Calculated properties

LaNpO2Cl2 (P4mm, no. 99) | r2SCAN | magnetic moment per atom: 0.0 μB/atom
ScZnAl (Immm, no. 71) | r2SCAN | magnetic moment per atom: 0.0 μB/atom
La2Tc2O7 (Fd-3m, no. 227) | r2SCAN | magnetic moment per atom: 0.0 μB/atom
Fe2NiPt4Cu (P4mm, no. 99) | r2SCAN | magnetic moment per atom: 1.1 μB/atom
Sc3Co7Al2 (R-3m) | r2SCAN | magnetic moment per atom: 0.0 μB/atom
Sc6Mn2Ag (Immm) | r2SCAN | magnetic moment per atom: 0.4 μB/atom
NaSr2NpTe4 (P2/m) | r2SCAN+rVV10 | magnetic moment per atom: 0.0 μB/atom
Y5Rh2Ga (I4/mcm, no. 140) | r2SCAN | magnetic moment per atom: 0.1 μB/atom
ordered Cs0.5Rb0.5PdO2 (Amm2, no. 38) | r2SCAN | magnetic moment per atom: 0.2 μB/atom
NaFe2(SO3)2(OH)·H2O (P-1, no. 2) | r2SCAN+U+rVV10 | magnetic moment per atom: 0.0 μB/atom
Fe2Zn (Cmcm, no. 63) | r2SCAN | magnetic moment per atom: 1.6 μB/atom
Ti4V3Cr5 (Amm2) | r2SCAN | magnetic moment per atom: 0.0 μB/atom